* LiMgAgSi in F-43m: r2SCAN+rVV10 bulk modulus 69 GPa
* LiMnIr6 in Fm-3m: r2SCAN largest atomic moment 3.16 μB, magnetisation 0.00 T, size of the spin polarisation at Fermi level 0.00 %, lead of parallel spins over the best other order -65 meV per magnetic atom
* tetragonal SnInAgSe4 in No. 82: r2SCAN+rVV10 density 5.49 g/cm³, energy above competing phases 16 meV/atom, cohesive energy 3.33 eV/atom
* rhombohedral TiRaO3 in No. 160: r2SCAN, of the electrons alone, at long wavelengths birefringence 0.161, refractive index 2.211